{"compound": "Ta replacing Si at the coincidence-lattice interface between Si-terminated CoSi2(111) and N-terminated TaN(0001) in the WC structure", "system": "substituting for Si 0.5 Å from the interface plane, one solute atom per 0.86 nm², matched at 7:12 surface cells, rotated by 10.9°, TaN strained by -2.2% and -2.2%", "method": "r2SCAN meta-GGA", "remark": "not checked against measurements; an idealized interface, with no sites tried inside the TaN; a lower structure may exist; the clean interface may be only metastable", "bulk-to-segregation-site energy difference for the solute, substitutional in bulk CoSi2 as reference (negative = exothermic segregation) [eV]": -1.70}
{"compound": "P substituting for Co at the coincidence interface of Si-terminated CoSi2(111) with bcc Ta(110)", "system": "one solute per 1.22 nm² of interface, lattice-matched at 5:8 surface cells with a 24.7° twist, mismatch strain of 0.5% and -1.5% taken up by Ta", "method": "RPBE", "remark": "not checked against measurements; an idealized interface, with no sites tried inside the Ta", "E_seg at the most stable segregation site, relative to a substitutional site in bulk CoSi2 (negative if bound) [eV]": 0.06}
{"compound": "W_Si at the CoSi2(111)/Ru(0001) coincidence interface (Si-terminated CoSi2)", "system": "one solute per 0.86 nm² of interface, lattice-matched at 7:13 surface cells with a 5.2° twist, mismatch strain of 2% and 2% taken up by Ru", "method": "GGA-PBEsol", "remark": "not checked against measurements; an idealized interface, with no sites tried inside the Ru", "E_seg at the most stable segregation site, relative to a substitutional site in bulk CoSi2 (negative if bound) [eV]": -0.03}
{"compound": "Ag_Si substitutional defect at the coincidence-site-lattice interface of Si-terminated CoSi2(111) with β-phase Si3N4(0001)", "system": "solute replacing the most open Si atom, one per 0.49 nm², 4:1 surface-cell coincidence, 0° rotation, strain on Si3N4 -1.2% and -1.2%", "method": "r2SCAN meta-GGA", "remark": "not checked against measurements; an idealized interface, with no sites tried inside the Si3N4; depends on the coverage, as the cell is narrow", "bulk-to-segregation-site energy difference for the solute, substitutional in bulk CoSi2 as reference (negative = exothermic segregation) [eV]": -0.24}
{"compound": "Mn substituting for Si at the symmetric Σ3 [1-10] tilt grain boundary with (112) boundary plane in fluorite CoSi2", "system": "1.04 nm² per solute atom", "method": "r2SCAN meta-GGA", "remark": "not checked against measurements", "E_seg at the most stable segregation site, relative to a substitutional site in bulk CoSi2 (negative if bound) [eV]": -0.94}
{"compound": "manganese substituting for cobalt at the coincidence interface between Si-terminated CoSi2(111) and Si-terminated 3C-SiC(111)", "system": "solute replacing the most open Co atom, one per 1.10 nm², 9:13 surface-cell coincidence, 13.9° rotation, strain on SiC 1.5% and 1.5%", "method": "r2SCAN meta-GGA", "remark": "not checked against measurements; an idealized interface, with no sites tried inside the SiC", "bulk-to-segregation-site energy difference for the solute, substitutional in bulk CoSi2 as reference (negative = exothermic segregation) [eV]": -0.46}